Computed values

* monoclinic ordered Hf0.5Zr0.5STe [Cm]: r²SCAN+D3(BJ) average volume per atom 27.1 Å³/atom
* orthorhombic calcium peroxide [Cmcm]: MACE-MPA-0+D3(BJ) (machine-learned potential) average volume per atom 14.2 Å³/atom
* orthorhombic RuNbTa [Fmm2]: DFT (PBEsol) average volume per atom 16.2 Å³/atom
* tetragonal ordered Mg0.25Zn0.75ZrRh [I4mm], -1.6% uniaxial strain along [001]: r²SCAN+rVV10 average volume per atom 16.4 Å³/atom
* orthorhombic ordered Ba0.5Sr0.5Ru2P2 [Cmmm]: DFT (r2SCAN) average volume per atom 19.3 Å³/atom
* tetragonal In2Sr [P4/nmm]: DFT (r2SCAN) average volume per atom 31.4 Å³/atom
* tetragonal In2Ni [P4/mmm]: SevenNet-0 (machine-learned potential) average volume per atom 20.0 Å³/atom
* rhombohedral AgLi3Cl4 [R3m]: DFT (r2SCAN) average volume per atom 21.9 Å³/atom
* Hf3SSe5 [P31m]: r²SCAN+D3(BJ) average volume per atom 24.8 Å³/atom
* tetragonal ordered CdS0.25Se0.75 [I-42m]: Stillinger-Weber (force field) average volume per atom 26.9 Å³/atom
* orthorhombic Si3C [Imm2]: GFN1-xTB (tight binding) average volume per atom 16.2 Å³/atom
* AsP3Te6 [Cm]: PET-MAD-S 1.6+D3(BJ) (machine-learned potential) average volume per atom 27.5 Å³/atom